Computed values

[r2SCAN ΔSCF on r2SCAN+rVV10 geometries] (101)-oriented α-cristobalite SiO2 with a single-silanol surface concentration of 4.9 × 10¹⁴ cm⁻², C atom (bonded to 3 H and C; one of 9 alike) of intact adsorbed Al(tBu)3, 0.61 nm⁻² coverage (remark: not checked against measurements): core-level C 1s binding-energy shift (relative to C bonded to 3 H and C in gaseous Al(tBu)3, a mean over 9 such atoms) = -0.84 eV, initial-state part of the C 1s shift (relative to C bonded to 3 H and C in gaseous Al(tBu)3, a mean over 9 such atoms) = -0.11 eV, final-state (screening) part of the C 1s shift (relative to C bonded to 3 H and C in gaseous Al(tBu)3, a mean over 9 such atoms) = -0.73 eV
[PBEsol ΔSCF on r2SCAN+rVV10 geometries] hydroxylated α-Al2O3(0001) (15.3 bridging OH/nm²), C atom (in a molecule with no bond to the surface; bonded to 2 H and 2 C; one of 2 alike) of intact adsorbed butanal, 0.73 nm⁻² coverage (remark: not checked against measurements): core-level C 1s binding-energy shift (relative to C bonded to 2 H and 2 C in gaseous butanal, a mean over 2 such atoms) = -1.15 eV